Simulation summary

1. V5Cr2C5 (space group C2/m): r²SCAN crystallographic density D_x 5.78 g/cm^3, signed distance to the hull of all other phases (positive above) 67 meV per atom, cohesive energy E_c 6.14 eV atom⁻¹, DOS(E_F) 0.51 per eV per atom
2. scheelite-type NaTcO4 (space group I41/a): GGA-PBE crystallographic density D_x 3.44 g/cm^3, signed distance to the hull of all other phases (positive above) -182 meV per atom, cohesive energy E_c 5.09 eV atom⁻¹
3. CaLu2S4 (space group Pnma): r²SCAN crystallographic density D_x 5.45 g/cm^3, signed distance to the hull of all other phases (positive above) -12 meV per atom, cohesive energy E_c 5.60 eV atom⁻¹; vs experimental value: density = 5.43 g/cm³ (Yb3S4 type, X-ray density, X-ray diffraction)
4. CsLi2Mg2Sn2 (space group R-3m): r²SCAN crystallographic density D_x 3.40 g/cm^3, signed distance to the hull of all other phases (positive above) 80 meV per atom, cohesive energy E_c 2.25 eV atom⁻¹, DOS(E_F) 0.37 per eV per atom
5. Cs2LiBiF6 (space group Fm-3m): r2SCAN+rVV10 crystallographic density D_x 5.76 g/cm^3, cohesive energy E_c 4.01 eV atom⁻¹
6. SrCa2TeO6 (space group Pc): r²SCAN crystallographic density D_x 4.82 g/cm^3, signed distance to the hull of all other phases (positive above) 11 meV per atom, cohesive energy E_c 5.14 eV atom⁻¹
7. bismuth telluride chloride (BiTeCl) (space group P63mc): r2SCAN+D3 crystallographic density D_x 6.21 g/cm^3, signed distance to the hull of all other phases (positive above) -29 meV per atom
8. Tl4CuOF4 (space group P4/nmm): r²SCAN crystallographic density D_x 8.22 g/cm^3, signed distance to the hull of all other phases (positive above) 55 meV per atom, cohesive energy E_c 3.46 eV atom⁻¹, DOS(E_F) 0.09 per eV per atom
9. Pb2GaSbO6 (space group Fm-3m): r²SCAN crystallographic density D_x 9.36 g/cm^3, signed distance to the hull of all other phases (positive above) 87 meV per atom, cohesive energy E_c 4.34 eV atom⁻¹
10. LuY(BO3)2 (space group P21/c): GGA-PBE crystallographic density D_x 5.26 g/cm^3, cohesive energy E_c 7.02 eV atom⁻¹
11. Li2SrTe2 (space group P-3m1): r2SCAN+rVV10 crystallographic density D_x 4.16 g/cm^3, signed distance to the hull of all other phases (positive above) 4 meV per atom, cohesive energy E_c 3.56 eV atom⁻¹
12. bismuth oxysulphide (Bi2O2S) (space group Pnnm): r2SCAN+rVV10 crystallographic density D_x 9.09 g/cm^3, signed distance to the hull of all other phases (positive above) -45 meV per atom, cohesive energy E_c 3.89 eV atom⁻¹